Simulation summary

crystal & case & theory & remark & result \\
\hline
CH$_{2}$CHCCH(ads) on Al$_{3}$Ta(110) with Al termination & - & rev-vdW-DF2 & this method missed its lab check on binding energies & harmonic ΔG$_{ads}$ at 200 °C, 10 Pa -0.69 eV; harmonic ΔG$_{ads}$ at 300 °C, 10 Pa -0.38 eV; harmonic ΔG$_{ads}$ at 400 °C, 10 Pa -0.08 eV \\
(2×4) mixed-dimer phase of the bare InP(001) surface & reaction CBr4(g) → CBr3* + Br* (dissociative adsorption; CBr3 goes to the In atom and Br to the P atom) at the two atoms of one dimer (bare In and bare P), cell cross-section 2.77 nm² parallel to the surface & r2SCAN+rVV10 & not checked against measurements & adsorption energy prior to reaction, negative for binding -0.76 eV; product energy referenced to the separated reactants -1.39 eV; best-site reaction energy, separated reactants to product (best of the sites found) -2.77 eV \\
NH$_{3}$ overlayer on Mo(321) & 1.11 nm² of surface per periodic cell & r2SCAN+rVV10//rev-vdW-DF2 & at best metastable in rev-vdW-DF2 & E$_{ads}$ per adsorbate at 9.0 nm⁻² (average, negative = bound) -0.72 eV \\
a C dangling bond (backed by three Si) near the interface of Al2O3 on 4H-SiC(0001) & 1.0 Å into the 4H-SiC from interface 2, the C face, (000-1), of 4H-SiC against Al2O3, total charge +1, reaction: C-H → bare C + H in a nearby bond & r2SCAN + harmonic transition-state theory & one path at one site in one model; only H's modes are counted; no tunnelling; the same calculation in HSE06 missed its lab check & factor by which the forward reaction is faster with hydrogen than with deuterium at 125 °C 3.8; factor by which the forward reaction is faster with hydrogen than with deuterium at 400 °C 2.3 \\
surface reaction AlF(ads) + H(ads) → Al(ads) + HF(ads) on Al/Co-terminated CoAl(110) & - & optB88-vdW//rev-vdW-DF2 & this method puts whole depositions too far uphill & energy of reaction with all species adsorbed separately 2.72 eV \\
SiCl$_{3}$OCH(CH$_{3}$)$_{2}$/C49-TiSi$_{2}$(021) (Si-terminated, a < c < b) & - & detailed balance with unit sticking on rev-vdW-DF2 & this method missed its lab check on binding energies & log10 k$_{des}$(200 °C) in s⁻¹ 11.9; log10 k$_{des}$(300 °C) in s⁻¹ 12.7; log10 k$_{des}$(400 °C) in s⁻¹ 13.3 \\
free-standing 2H-MoTe$_{2}$ monolayer with Au at the Te site & - & HSE06 & - & stable defect charge q (E$_{F}$ = midgap) 0.00 e; upper limit of the stable charge-state range 1 e; lowest thermodynamically stable charge state -1 e \\
reaction Ir(acac)(CO)2(g) + 2 AlI3(g) → IrAl(s) + Al(acac)I2(g) + 2 CO(g) + 2 I2(g) & acac: acetylacetonate & rev-vdW-DF2 & this method missed its lab check, putting depositions too far uphill & electronic energy of reaction 0.79 eV; Δ$_{r}$G at 200 °C, p$_{i}$ = 1 bar for every gas -0.42 eV; Δ$_{r}$G at 300 °C, p$_{i}$ = 1 bar for every gas -0.65 eV; Δ$_{r}$G at 400 °C, p$_{i}$ = 1 bar for every gas -0.88 eV \\
interstitial O$_{2}$ in a-In$_{2}$O$_{3}$ & charge 0, as a triplet O2 molecule, with O bonded to no metal, and O bonded to In at 2.62 Å & r2SCAN & a learned potential made the glass & oxygen–oxygen bond length 1.209 Å; highest harmonic frequency from a partial Hessian of the defect atoms only 1528 1/cm; Bader charge averaged over those O atoms -0.09 e \\
monoclinic HfO$_{2}$ ($\bar{1}$11) surface after fluorination (18.3 × 10¹⁴ F atoms/cm²) & surface Hf atom (bonded to 3 O and 4 F; 2.2 Å below the surface's top heavy atom; one of 3 alike) & r2SCAN ΔSCF on r2SCAN+rVV10 geometries & its lab check passed, but had no case like this; the surface is metastable, as it has a lower form; its calibration, in a metal, may not carry over; less sure for a transition metal in a compound & Hf 4f7/2 binding energy (referenced to the vacuum level, calibrated to one measured line) 24.73 eV \\
aqueous cleavage of the Ge-Ge bond of GeH2(GeH3)-GeH3 (a cluster model of germanium) by acid hydrolysis with H3O⁺ & adduct-free direct pathway, 1 M etchant, 3 added explicit waters & ωB97M-V/SMD//B3LYP-D4 & this method missed its lab check & electronic energy of the entrance-channel complex relative to the separated-reactant asymptote -27.8 kJ mol⁻¹; electronic energy of the transition state relative to the separated reactants (Ge-O forms, Ge-Ge breaks and 2 H transfers) 138.9 kJ/mol; electronic energy of the post-reactive complex measured from the reactants at infinite separation -11.5 kJ mol⁻¹ \\
otherwise H-covered Si(001)-2×1 under −1.5% in-plane strain & reaction Cl* + H* → HCl(g) (recombinative desorption; both atoms leave one Si atom) with both atoms from the first of two neighbouring top atoms that aren't dimerised (SiH-Cl and SiH-H), cell cross-section 2.29 nm² parallel to the surface & RPBE//r2SCAN+rVV10 & r2SCAN+rVV10 missed its lab check on barriers & ΔE‡ 2.27 eV; backward barrier from the adsorbed products 0.52 eV \\
gas-phase reaction SiH2(NEt2)2 + HF → SiHF(NEt2)2 + H2 & - & CCSD(T)//PBE0-D3(BJ) & not checked against measurements; the barrier from the reactants' complex may be much higher & apparent enthalpy barrier of the single step at 298 K, relative to infinitely separated reactants 106.0 kJ mol⁻¹ \\
gaseous SiOCl⁺ & cation of: chlorooxosilicon & ωB97M-V//ωB97X-D3(BJ) & - & ground-state spin multiplicity (2S + 1) 1 \\
aqueous cleavage of the Hf-N bond of Hf(NH2)3-NHHf(NH2)3 (a cluster model of a nitrogen-rich nitride of Hf) by H2O2 (keeping its O-O bond) & plus 3 explicit H2O, etchant conc. 1 M, route beginning with attachment of the incoming group to the metal & PBE0-D3(BJ)/SMD//B3LYP-D4 & this method missed its lab check; in ωB97M-V/SMD it lies below a neighboring minimum, so is no barrier from that side; includes the metal's uptake of water; the metal may hold too few waters; forms with a further bridge, which can be much lower, were left out & Gibbs free energy of TS3 (Hf-N bond cleavage) relative to the separated reactants at 25 °C -418.5 kJ mol⁻¹ \\
an adlayer of OH on Si-terminated Mo5Si3(110) & 1.01 nm² cell & rev-vdW-DF2 & at best metastable in rev-vdW-DF2 & work function Φ at 15.9 nm⁻² 4.09 eV; mean Bader charge per adsorbate at 15.9 per nm² -0.73 e \\